PdRhTi4 (P4/mmm) (-2% biaxial strain in the (001) plane) was studied in DFT (r2SCAN), where its lattice constant a equals 3.002 Å, its lattice constant c equals 10.28 Å, its density equals 7.185 g/cm³, its mean distance to the nearest neighbour equals 2.704 Å, its shortest distance from Pd to its first shell of neighbours equals 2.740 Å and its longest distance from Pd to its first shell of neighbours equals 3.521 Å.